Simulation summary

CrHfSnO6 (P-31c)
functional: r²SCAN+U
magnetic moment: 0.22 μ_B/atom

monoclinic MnSb2O6Se (C2/c)
functional: r²SCAN+U
magnetic moment: 0.00 μ_B/atom

rhombohedral K2RhTe3O12 (R-3m)
functional: r²SCAN
magnetic moment: 0.00 μ_B/atom

K2NaRuCl6 (C2/m)
functional: r²SCAN+rVV10
magnetic moment: 0.10 μ_B/atom

tetragonal Rb3V2Cl2F5 (I4/mmm)
functional: r²SCAN+U
magnetic moment: 0.00 μ_B/atom

trigonal CeCr(PO4)2 (P-3)
functional: r²SCAN+U
magnetic moment: 0.17 μ_B/atom

triclinic TlMnPdCl6 (P1)
functional: r²SCAN+U+rVV10
magnetic moment: 0.44 μ_B/atom

cubic U3Cu3Sn4 (I-43d)
functional: r²SCAN
magnetic moment: 0.00 μ_B/atom

Ti6Ga2Al (P-62m)
functional: r²SCAN
magnetic moment: 0.00 μ_B/atom

monoclinic Sr2Cu2US5 (C2/m)
functional: r²SCAN
magnetic moment: 0.20 μ_B/atom

tetragonal Li2GeVO5 (P4/nmm)
functional: r²SCAN+U
magnetic moment: 0.00 μ_B/atom

trigonal KCaCrF6 (P-31c)
functional: r²SCAN+U
magnetic moment: 0.33 μ_B/atom

rhombohedral NpHIBr (R3m)
functional: r²SCAN+rVV10
magnetic moment: 0.00 μ_B/atom

rhombohedral CdMnCl6 (R-3m)
functional: r²SCAN+U+rVV10
magnetic moment: 0.00 μ_B/atom

tetragonal La3LuCu2O8 (P4mm)
functional: r²SCAN+U
magnetic moment: 0.00 μ_B/atom

tetragonal MgHf2Co2Ir2Al (P-4m2)
functional: r²SCAN
magnetic moment: 0.00 μ_B/atom

tetragonal ScTiNi14 (P4/mmm)
functional: r²SCAN
magnetic moment: 0.44 μ_B/atom

triclinic C10H26Cl2N6NiO8 (P-1)
functional: r²SCAN+rVV10
magnetic moment: 0.04 μ_B/atom

orthorhombic Mg14ZnCrO16 (Pmmm)
functional: r²SCAN+U
magnetic moment: 0.12 μ_B/atom

CuRu2(P2O7)2 (P-1)
functional: r²SCAN
magnetic moment: 0.14 μ_B/atom

monoclinic Tl3CeSe3 (P21/m)
functional: r²SCAN+rVV10
magnetic moment: 0.00 μ_B/atom

triclinic Cu3Mn(SeO3)4 (P-1)
functional: r²SCAN+U
magnetic moment: 0.10 μ_B/atom

trigonal TlMnMoF6 (P-31c)
functional: r²SCAN+U
magnetic moment: 0.89 μ_B/atom

monoclinic FeCo (C2/m)
functional: r²SCAN
magnetic moment: 2.34 μ_B/atom
observed: FeCo (Pm-3m): saturation moment per atom 2.42 μB (ordered alloy)

rhombohedral Sc2Ni17C3 (R-3m)
functional: r²SCAN
magnetic moment: 0.00 μ_B/atom

tetragonal NbFe4Ni15 (P4/mmm)
functional: r²SCAN
magnetic moment: 0.00 μ_B/atom

triclinic C14H20CoN8O8 (P-1)
functional: r²SCAN+rVV10
magnetic moment: 0.06 μ_B/atom

Cr2CoPt9 (P4/mmm)
functional: r²SCAN
magnetic moment: 0.00 μ_B/atom

hexagonal YZrFe8B2 (P6/mmm)
functional: r²SCAN
magnetic moment: 1.36 μ_B/atom

orthorhombic Ca7Ga3N2 (Cmmm)
functional: r²SCAN
magnetic moment: 0.00 μ_B/atom

Ni2RuPd (P4/mmm)
functional: r²SCAN
magnetic moment: 0.00 μ_B/atom

KFeAsF6 (C2)
functional: r²SCAN+U
magnetic moment: 0.44 μ_B/atom